{"formula": "TaO2(NO3)", "sg": "P21/c, monoclinic", "xc": "r²SCAN+rVV10", "density [g/cm³]": 5.84, "energy above competing phases [meV/atom]": 42, "cohesive energy [eV/atom]": 5.54}